Calculated properties

Q: What does r²SCAN give for zinc-blende boron phosphide?
A: The net spin moment is 0.00 μ_B/atom.

Q: What does r2SCAN+rVV10 give for LiLaBi (space group P6$_3$/mmc, No. 194) (remark: the magnetic order is undecided)?
A: The net spin moment is 0.15 μ_B/atom.

Q: What does LDA give for scheelite-type hafnium silicate (space group I4$_1$/a, No. 88)?
A: The net spin moment is 0.00 μ_B/atom.

Task: estimate the r²SCAN result for BaY$_2$NiO$_5$ (space group P4/mbm, No. 127).
Answer: net spin moment 0.00 μ_B/atom

Task: estimate the r2SCAN+rVV10 result for LaCd$_3$P$_3$ (space group P6$_3$/mmc, No. 194).
Answer: net spin moment 0.00 μ_B/atom

Task: estimate the r2SCAN+D4 result for germanium monoxide (space group Pnma, No. 62).
Answer: net spin moment 0.00 μ_B/atom

Task: estimate the r²SCAN result for CuNbMoS4 (space group Pm).
Answer: net spin moment 0.00 μ_B/atom

Q: What does r2SCAN+rVV10 give for La$_2$TiSeS$_4$ (space group Pnma, No. 62)?
A: The net spin moment is 0.00 μ_B/atom.

Q: What does r²SCAN give for Mg4Rh7P6 (space group Im-3m)?
A: The net spin moment is 0.00 μ_B/atom.

Q: What does r²SCAN give for LuSF (space group I4/m, No. 87)?
A: The net spin moment is 0.00 μ_B/atom.

Task: estimate the r²SCAN result for Ba$_{12}$Ni$_7$ (space group R$\bar{3}$m, No. 166) (remark: the magnetic order is undecided).
Answer: net spin moment 0.21 μ_B/atom

Task: estimate the r2SCAN+rVV10 result for NiPdO$_4$ (space group P2/c, No. 13).
Answer: net spin moment 0.00 μ_B/atom